With HSE06 hybrid DFT, we obtain for tetragonal FePd<sub>2</sub>Ni<sub>5</sub> (I4/mmm, #139) a density of states within about 0.2 eV of the Fermi level of 0.245 states/eV per atom, a spin polarisation near the Fermi level of -16.06 % and a largest spin moment on one atom of 3.486 μB. With rVV10, we obtain for an atomically thin sheet of monoclinic Bi<sub>2</sub>Sb<sub>4</sub>SeTe<sub>8</sub> (C2/m, #12) (2 layers) a cleavage energy of 0.4 J/m2.